Task: estimate the PET-OMat-S (machine-learned potential) result for ordered Mn<sub>2</sub>HgS<sub>2.5</sub>Se<sub>0.5</sub> (space group #156).
Answer: lowest zone-center optical phonon frequency (negative if imaginary) 16.88 cm-1

Task: estimate the MACE-MPA-0 (machine-learned potential) result for Au<sub>6</sub>CdPt (space group #139).
Answer: lowest zone-center optical phonon frequency (negative if imaginary) 50.33 cm-1

Task: estimate the PET-OMat-S (machine-learned potential) result for Ge<sub>6</sub>Pd<sub>6</sub>Ti (space group #191).
Answer: lowest zone-center optical phonon frequency (negative if imaginary) -82.66 cm-1

Q: What does MACE-MPA-0 (machine-learned potential) give for Ni<sub>7</sub>Pd (space group #187)?
A: The lowest zone-center optical phonon frequency (negative if imaginary) is 107.3 cm-1.

Task: estimate the PBEsol result for Mn<sub>2</sub>PdPt (space group #47) (remark: not the ground state).
Answer: lowest zone-center optical phonon frequency (negative if imaginary) 111.8 cm-1

Q: What does PBEsol give for AlNaSe<sub>2</sub> (space group #164)?
A: The lowest zone-center optical phonon frequency (negative if imaginary) is 122.1 cm-1.

Q: What does PET-MAD-S 1.6+D3(BJ) (machine-learned potential) give for C14H12F12I2N2 (space group P-1)?
A: The lowest zone-center optical phonon frequency (negative if imaginary) is 28.87 cm-1.

Q: What does HSE06 give for Co<sub>2</sub>MnZn (space group #225) (remark: doubtful)?
A: The lowest zone-center optical phonon frequency (negative if imaginary) is 176.8 cm-1.

Q: What does r²SCAN give for As<sub>2</sub>O<sub>6</sub>U (space group #164)?
A: The lowest zone-center optical phonon frequency (negative if imaginary) is -221.4 cm-1, the one-third of the trace of the high-frequency dielectric tensor is 8.438 and the static refractive index n(0) averaged over directions is 2.905.

Task: estimate the r²SCAN result for IKO<sub>6</sub>Pt (space group #149).
Answer: lowest zone-center optical phonon frequency (negative if imaginary) 109.6 cm-1

Q: What does PET-OMAD-S+D3(BJ) (machine-learned potential) give for C12H10N2Te2 (space group P1) (at 1.5 GPa)?
A: The lowest zone-center optical phonon frequency (negative if imaginary) is 58.23 cm-1.

Q: What does HISS+SOC give for CaTaNO₂ (space group P4mm, #99)?
A: The lowest zone-center optical phonon frequency (negative if imaginary) is 137.4 cm-1.

Task: estimate the PBEsol result for ordered Sc<sub>0.75</sub>In<sub>0.25</sub>N (space group #221) (ε<sub>biax</sub> = +1% in the (001) plane).
Answer: lowest zone-center optical phonon frequency (negative if imaginary) 154.2 cm-1

Task: estimate the BEEF-vdW result for Zr3TiSe8 (space group Cmmm).
Answer: lowest zone-center optical phonon frequency (negative if imaginary) -69.85 cm-1

Q: What does MACE-MPA-0 (machine-learned potential) give for Ba2TaPbO6 (space group P4/mmm)?
A: The lowest zone-center optical phonon frequency (negative if imaginary) is -211.3 cm-1.

Task: estimate the PBEsol result for Mg2PbSnSe4 (space group P2/m).
Answer: lowest zone-center optical phonon frequency (negative if imaginary) 47.01 cm-1

Q: What does PBEsol give for La<sub>4</sub>N<sub>5</sub>Zr (space group #87)?
A: The lowest zone-center optical phonon frequency (negative if imaginary) is -208.9 cm-1.

Q: What does SevenNet-l3i5 (machine-learned potential) give for Al<sub>5</sub>Co<sub>3</sub>Ti (space group #44) (remark: doubtful: it relaxed to a cell whose proportions differ from the given one's by over 8%)?
A: The lowest zone-center optical phonon frequency (negative if imaginary) is 87.98 cm-1.

Q: What does SevenNet-0 (machine-learned potential) give for CoMo<sub>7</sub> (space group #166) (remark: not the ground state)?
A: The lowest zone-center optical phonon frequency (negative if imaginary) is -38.55 cm-1.

Q: What does r²SCAN+D3(BJ) give for C<sub>10</sub>H<sub>18</sub>Br<sub>2</sub>N<sub>4</sub>S<sub>2</sub>Sn (space group #2) (remark: doubtful: the cells may differ in a second way, such as a distortion that only some of them made, so their differences needn't come from the stated change)?
A: The lowest zone-center optical phonon frequency (negative if imaginary) is -77.34 cm-1.

Task: estimate the PBEsol result for CoGaPt (space group #12).
Answer: lowest zone-center optical phonon frequency (negative if imaginary) 62.41 cm-1

Q: What does PET-OMat-S (machine-learned potential) give for Ca<sub>2</sub>O<sub>6</sub>RhZn (space group #12)?
A: The lowest zone-center optical phonon frequency (negative if imaginary) is 69.02 cm-1.

Q: What does PBEsol give for Cl<sub>5</sub>Na<sub>2</sub>Tl (space group #107)?
A: The lowest zone-center optical phonon frequency (negative if imaginary) is -34.80 cm-1, the E<sub>onset</sub> (α = 10 μm⁻¹) is 2.959 eV, the reflectivity R(λ = 589 nm) is 8.281 %, the n(589 nm) is 1.808, the 589 nm extinction coefficient is 0.000 and the n(193 nm) is 1.765.

Q: What does rev-vdW-DF2 give for Br<sub>6</sub>SnZr (space group #12)?
A: The lowest zone-center optical phonon frequency (negative if imaginary) is 30.01 cm-1.

Q: What does HSE06 give for CuPtSrZn (space group #160)?
A: The lowest zone-center optical phonon frequency (negative if imaginary) is 68.00 cm-1.

Q: What does PET-OMat-S+D3(BJ) (machine-learned potential) give for C6H14O5 (space group C2) (at 6 GPa)?
A: The lowest zone-center optical phonon frequency (negative if imaginary) is 136.2 cm-1.

Q: What does SevenNet-l3i5 (machine-learned potential) give for Cr<sub>5</sub>Cu (space group #123)?
A: The lowest zone-center optical phonon frequency (negative if imaginary) is 110.2 cm-1.

Q: What does BEEF-vdW give for In<sub>2</sub>Mg<sub>2</sub>S<sub>3</sub>Te<sub>2</sub> (space group #164)?
A: The lowest zone-center optical phonon frequency (negative if imaginary) is 20.35 cm-1.

Q: What does HSE06 give for Hf2CoCu3Al2 (space group P3m1)?
A: The lowest zone-center optical phonon frequency (negative if imaginary) is 99.45 cm-1.

Task: estimate the MACE-MPA-0 (machine-learned potential) result for Co<sub>4</sub>Mo<sub>3</sub> (space group #139).
Answer: lowest zone-center optical phonon frequency (negative if imaginary) 66.22 cm-1

Task: estimate the r²SCAN result for ordered KTa<sub>0.5</sub>Nb<sub>0.5</sub>O<sub>3</sub> (space group #8) (+1% strain applied along the [001] axis).
Answer: lowest zone-center optical phonon frequency (negative if imaginary) 71.91 cm-1, one-third of the trace of the high-frequency dielectric tensor 4.857 and static refractive index n(0) averaged over directions 2.204
Experiment gives KTa0.5Nb0.5O3 (alloy) a refractive index of 2.275 (film, at 488 nm).

Task: estimate the PBEsol result for C<sub>4</sub>NTa<sub>5</sub> (space group #166).
Answer: lowest zone-center optical phonon frequency (negative if imaginary) 78.71 cm-1